Computed values

With DFT (r2SCAN), we obtain for Zn2PdLa3 (P4/mmm, tetragonal) an ωp of 3.80 eV, a root-mean-square Fermi velocity of 4.36 ×10⁵ m/s, a product of resistivity and mean free path of 16.2 ×10⁻¹⁶ Ω m², an ωp,min of 2.77 eV, a maximum plasma frequency of 4.22 eV and a product of bulk resistivity and mean free path (ρ0λ) along the optimal axis of 13.6 ×10⁻¹⁶ Ω m².
Calculations on In2ZnY3 (P4/mmm, tetragonal) with DFT (r2SCAN) yield an ωp of 3.20 eV, a root-mean-square Fermi velocity of 4.40 ×10⁵ m/s, a product of resistivity and mean free path of 25.5 ×10⁻¹⁶ Ω m², an ωp,min of 2.48 eV, a maximum plasma frequency of 3.51 eV and a product of bulk resistivity and mean free path (ρ0λ) along the optimal axis of 22.3 ×10⁻¹⁶ Ω m².
Calculations on ZnAuHf4N2 (P-6m2, hexagonal) with DFT (r2SCAN) yield an ωp of 3.81 eV, a root-mean-square Fermi velocity of 4.35 ×10⁵ m/s, a product of resistivity and mean free path of 17.1 ×10⁻¹⁶ Ω m², an ωp,min of 1.43 eV, a maximum plasma frequency of 4.55 eV and a product of bulk resistivity and mean free path (ρ0λ) along the optimal axis of 12.4 ×10⁻¹⁶ Ω m².
With DFT (r2SCAN), we obtain for CoLaGe3 (I4mm, tetragonal) an ωp of 3.46 eV, a root-mean-square Fermi velocity of 4.91 ×10⁵ m/s, a product of resistivity and mean free path of 21.0 ×10⁻¹⁶ Ω m², an ωp,min of 3.37 eV, a maximum plasma frequency of 3.64 eV and a product of bulk resistivity and mean free path (ρ0λ) along the optimal axis of 17.5 ×10⁻¹⁶ Ω m².
With DFT (r2SCAN), we obtain for Ti3HfC4 (Pm-3m, cubic) an ωp of 3.35 eV, a root-mean-square Fermi velocity of 6.22 ×10⁵ m/s and a product of resistivity and mean free path of 28.6 ×10⁻¹⁶ Ω m².
With r2SCAN+rVV10, we obtain for MnAg5Br12 (C2/m, monoclinic) an ωp of 1.03 eV, a root-mean-square Fermi velocity of 1.35 ×10⁵ m/s, a product of resistivity and mean free path of 69.5 ×10⁻¹⁶ Ω m², an ωp,min of 0.89 eV, a maximum plasma frequency of 1.18 eV and a product of bulk resistivity and mean free path (ρ0λ) along the optimal axis of 56.1 ×10⁻¹⁶ Ω m².
Calculations on Ga2Y (I4_1/amd, tetragonal) with DFT (r2SCAN) yield an ωp of 4.75 eV, a root-mean-square Fermi velocity of 6.53 ×10⁵ m/s, a product of resistivity and mean free path of 14.8 ×10⁻¹⁶ Ω m², an ωp,min of 4.64 eV, a maximum plasma frequency of 4.81 eV and a product of bulk resistivity and mean free path (ρ0λ) along the optimal axis of 14.7 ×10⁻¹⁶ Ω m².
Calculations on SnIn3Mg3 (P6_3/m, hexagonal) with DFT (r2SCAN) yield an ωp of 5.98 eV, a root-mean-square Fermi velocity of 8.92 ×10⁵ m/s, a product of resistivity and mean free path of 13.0 ×10⁻¹⁶ Ω m², an ωp,min of 5.82 eV, a maximum plasma frequency of 6.06 eV and a product of bulk resistivity and mean free path (ρ0λ) along the optimal axis of 12.8 ×10⁻¹⁶ Ω m².